crystal; space group; case; theory; result
alpha-PbO2-type TiO2; -; ε_[010] = +2.4%, uniaxial; PBEsol+U; "energy relative to the unstrained structure 3.878 meV/atom; uniaxial normal stress (compression negative) 5.138 GPa"
LiCuHfBr6 (lithium copper hafnium bromide); R3, #146; -; r2SCAN meta-GGA; theoretical VBM–CBM gap 2.10 eV